Calculated properties

Compound & Case & Method & Remark & Core-level Mo 3d5/2 binding energy (from the Fermi level, calibrated to one measured line) [eV] & Core-level Mo 3d5/2 binding-energy shift (relative to the substrate's own line) [eV] \\
\hline
half-monolayer (2×1) phase of O in triply coordinated sites on Mo(110) & surface Mo atom (bonded to O and 10 Mo, and to Cl of the adsorbate; 1.1 Å below the adsorbate-free surface's top heavy atom; one of 4 alike) beside reacted TaCl5 (split into Cl4Ta (on Mo and O) and Cl (on Mo)), adsorption density 0.89 nm⁻² & RPBE ΔSCF on r2SCAN+rVV10 geometries & its lab check passed, but had no case like this; other products may be lower & 228.05 & 0.15 \\